* orthorhombic Cu2GeSe3 (Imm2), r2SCAN structure, axes a < c < b: r2SCAN meta-GGA (remark: it has a gap, or nearly one, in some functional, so may be no metal) ballistic conductance per unit area across the (111) plane 0.0793 ×10¹⁵ S/m²
* wurtzite AlN(0001) film sandwiched between two Al(111) electrodes under short-circuit boundary conditions, 6-cation-plane slab, fcc Al epitaxially strained to the slab, atomically abrupt contacts, no domain walls: r2SCAN+rVV10 (remark: this method missed its lab check; the film is so thin that its interfaces distort its middle; an electrode reconstructed; includes any change in the interface's bonding) ΔΦ_B for electrons (P away from electrode − P toward electrode) -0.10 eV, Δφ_Bn on switching P from pointing toward the electrode to pointing away from it, scaled to the thick-film limit -0.10 eV, screening length λ_eff -0.003 Å
* the gas-phase dissociative ionization e⁻ + BCl2(Me-amd) → BCl(Me-amd) + Cl⁺ + 2 e⁻, Me-amd: N,N'-dimethylacetamidinato: B2GP-PLYP-D3(BJ)//ωB97X-D3(BJ) (remark: not checked against measurements) 0 K thermochemical threshold energy 17.31 eV
* polar orthorhombic HfO2 (space group Pca2₁), (011) layer, -2% biaxial strain, lowest polarization-inversion path found with no constraint on the path, 32 formula units: r2SCAN+rVV10 (remark: not checked against measurements; the path passes a structure below both polar states) polarization switching barrier 23.9 meV per formula unit
* h-boron nitride (No. 194), N vacancy defect, at the measured lattice, charge +1, atom: N with 3 B at 1.41 to 1.48 Å, 2.5 Å from the defect: HSE06 ΔSCF on r2SCAN geometries (remark: such values missed their lab check) N 1s core-level shift relative to the perfect crystal 1.29 eV
* a free-standing (100) film of 5 cation layers cut from monoclinic (P21/c) ZrO2, bare: HSE06 on r2SCAN+rVV10 geometries (remark: this method missed its lab check; the k-mesh can miss a band edge) IP (bulk VBM, higher-vacuum-level side) 8.52 eV, bulk-referenced ionization potential on the side with the lower vacuum level 8.22 eV
* germanium-I, S-O pair (S(Ge)–O(i)), at the experimental lattice parameters, charge state 0: r2SCAN meta-GGA mean Bader charge per atom for 2 Ge atoms lying 3.7 Å from the defect center 0.00 e, Bader charge of one Ge atom 3.8 Å from the defect center 0.03 e, Bader charge of one Ge atom 4.0 Å from the defect center 0.00 e, Bader charge of one Ge atom 4.2 Å from the defect center 0.00 e, Bader charge of one Ge atom 4.3 Å from the defect center 0.04 e, Bader charge of one Ge atom 4.4 Å from the defect center -0.01 e
* wurtzite-structure GaN containing 8.33 at.% zinc and 8.33 at.% titanium relative to total cations, (0001) growth plane, 0% biaxial strain, disorder represented by a single quasi-random Ga40Zn4Ti4N48 supercell: r2SCAN+rVV10 (remark: not checked against measurements) longitudinal bulk acoustic wave velocity along the c axis, open circuit 7.84 km s⁻¹